1. MgGaSe₂Br (P3m1): r²SCAN electronic permittivity by r2SCAN 5.08
2. CsIr₂SbAs (P4/nmm): r²SCAN volume 26 Å³ per atom